{"compound": "W2Zr2S3Se5", "space_group": "P3m1", "method": "PBE+D3(BJ)", "density [g/cm³]": 6.864, "mean distance to the nearest neighbour [Å]": 2.549, "lattice constant a [Å]": 3.413, "lattice constant c [Å]": 24.96, "mean distance from the Zr site to its 6 nearest neighbours [Å]": 2.594}
{"compound": "orthorhombic ZnAl", "space_group": "Cmmm", "method": "PET-OMAD-S (machine-learned potential)", "volume [Å³ per atom]": 16}
{"compound": "hexagonal In", "space_group": "P6/mmm", "method": "PBEsol", "density of states within about 0.4 eV of the Fermi level [states/eV per atom]": 0.541, "highest zone-centre vibration of the computed cell [cm⁻¹]": 122.3}
{"compound": "Mg3ZnO4", "space_group": "R-3m", "system": "-0.5% uniaxial strain along [0001]", "method": "r2SCAN", "calculated band gap [eV]": 3.9}
{"compound": "trigonal BiSbS₂", "space_group": "P3m1", "method": "r²SCAN+rVV10", "density of states within about 0.4 eV of the Fermi level [states/eV per atom]": 0.103}
{"compound": "cubic GaN", "space_group": "Fm3̄m", "system": "on the lattice of ScN", "method": "LDA+SOC", "remark": "doubtful", "density of states within about 0.2 eV of the Fermi level [states/eV per atom]": 0.122}
{"compound": "rhombohedral Sc₂GaAlO₆", "space_group": "R3", "system": "-1.5% biaxial strain in the (0001) plane", "method": "HSEsol", "calculated band gap [eV]": 6.3}
{"compound": "trigonal BaSnP₂O₈", "space_group": "P3̄m1", "method": "PBEsol", "remark": "doubtful", "hole mass (harmonic mean over directions) [m_e]": 1.485}
{"compound": "TiSn3S8", "space_group": "R-3m", "method": "PBE", "calculated smallest direct gap [eV]": 0.556}
{"compound": "orthorhombic Ti₃Al₅", "space_group": "Pmmm", "method": "r2SCAN", "density of states within about 0.2 eV of the Fermi level [states/eV per atom]": 0.524}
{"compound": "rhombohedral BaHfO₂", "space_group": "R3m", "method": "PBE", "volume [Å³ per atom]": 21}
{"compound": "hexagonal TaN", "space_group": "P6₃/mmc", "method": "PBE", "density of states within about 0.2 eV of the Fermi level [states/eV per atom]": 0.162, "mean Fermi velocity [10⁵ m/s]": 4.274}